rev-vdW-DF2 on r²SCAN+rVV10 geometries gives the reaction Ge-Se + HBr → Ge-Br + H-Se of one molecule with one Ge-Se bond in a-GeSe₂ (at one 2.36 Å bond picked as typical, with the attacked Ge bonded to 4 Se, and the leaving Se to 2 Ge at an angle of 102° to the bond) (remark: not checked against measurements; a learned potential made the glass) an initial-state energy (molecule next to the bond) referenced to the free gas and the bare glass of 0.53 eV.

r²SCAN+rVV10 gives the reaction Si-O + H2S → Si-SH + H-O of one molecule with one Si-O bond in borophosphosilicate glass with three B and two P to 14 Si (modelled as Si28B6P4O75) (at one 1.62 Å bond picked as typical, with the attacked Si bonded to 4 O, and the leaving O to 2 Si at an angle of 143° to the bond) (remark: not checked against measurements; the glass is a bond-switching model) an initial-state energy (molecule next to the bond) referenced to the free gas and the bare glass of 0.36 eV.

r²SCAN+rVV10 gives the reaction Ga-O + NH3 → Ga-NH2 + H-O of one molecule with one Ga-O bond in a-InGaZnO₄ (at one 1.85 Å bond picked for a low product, with the attacked Ga bonded to 5 O, and the leaving O to 1 Ga and 2 In at angles of 97° and 150° to the bond) (remark: not checked against measurements; a learned potential made the glass; other bonds change too; the search is unsure in glasses with a metal; includes a lasting rearrangement of the glass) an initial-state energy (molecule next to the bond) referenced to the free gas and the bare glass of -0.27 eV.